DFT results

According to r²SCAN+rVV10, MnTi2Te6 in P-3m1 has a magnitude of e²qQ/h at the Ti site of 15.7 MHz and a highest Ti NQR frequency of 3.37 MHz.
According to r²SCAN+rVV10, Fr2CdBr2Cl2 in I4/mmm has a magnitude of e²qQ/h at the Br site of 131 MHz, a highest Br NQR frequency of 65.3 MHz, an electric field gradient Vzz at Cl of 11.3 ×10²¹ V/m², a chlorine electric field gradient (EFG) asymmetry parameter of 0.11, a magnitude of e²qQ/h at the Cl site of 22.2 MHz and a highest Cl NQR frequency of 11.1 MHz.
According to DFT (r2SCAN), SrMgGa2 in Pnma has a magnitude of e²qQ/h at the Mg site of 5.77 MHz and a highest Mg NQR frequency of 1.55 MHz.
At the DFT (r2SCAN) level, HfCoB3 in Cmcm shows a magnitude of e²qQ/h at the Co site of 25.5 MHz and a highest Co NQR frequency of 5.16 MHz.
According to DFT (r2SCAN), Ba3Zn2In2 in C2/m has a magnitude of e²qQ/h at the In site of 249 MHz and a highest In NQR frequency of 40.4 MHz.
According to DFT (r2SCAN), LiSr3TaO6 in R-3c has a magnitude of e²qQ/h at the Sr site of 30.9 MHz, a highest Sr NQR frequency of 4.93 MHz, an electric field gradient Vzz at Ta of -2.35 ×10²¹ V/m², a tantalum electric field gradient (EFG) asymmetry parameter of 0.00, a magnitude of e²qQ/h at the Ta site of 180 MHz and a highest Ta NQR frequency of 38.7 MHz.
At the DFT (r2SCAN) level, PdCuGa4 in I4/mcm shows a magnitude of e²qQ/h at the Cu site of 24.1 MHz, a highest Cu NQR frequency of 12.1 MHz, an electric field gradient Vzz at Ga of -3.48 ×10²¹ V/m², a gallium electric field gradient (EFG) asymmetry parameter of 0.40, a magnitude of e²qQ/h at the Ga site of 14.4 MHz and a highest Ga NQR frequency of 7.39 MHz.
According to DFT (r2SCAN), Ca2HfTiP4 in P2/m has a magnitude of e²qQ/h at the Ti site of 7.12 MHz and a highest Ti NQR frequency of 1.52 MHz.
According to DFT (r2SCAN), Au6ZnIn in P4/mmm has a magnitude of e²qQ/h at the In site of 20.8 MHz and a highest In NQR frequency of 3.47 MHz.
At the DFT (r2SCAN) level, LaNiIrGe2 in P4/nmm shows a magnitude of e²qQ/h at the Ni site of 7.13 MHz and a highest Ni NQR frequency of 3.57 MHz.
According to r²SCAN+rVV10, BaMnBiF in P4/nmm has a magnitude of e²qQ/h at the Mn site of 6.07 MHz, a highest Mn NQR frequency of 1.82 MHz, an electric field gradient Vzz at Bi of -5.03 ×10²¹ V/m², a bismuth electric field gradient (EFG) asymmetry parameter of 0.00, a magnitude of e²qQ/h at the Bi site of 51.3 MHz and a highest Bi NQR frequency of 8.55 MHz.
According to DFT (r2SCAN), CaZnGa in C2/m has a magnitude of e²qQ/h at the Zn site of 12.8 MHz, a highest Zn NQR frequency of 3.82 MHz, an electric field gradient Vzz at Ga of 5.77 ×10²¹ V/m², a gallium electric field gradient (EFG) asymmetry parameter of 0.28, a magnitude of e²qQ/h at the Ga site of 23.8 MHz and a highest Ga NQR frequency of 12.1 MHz.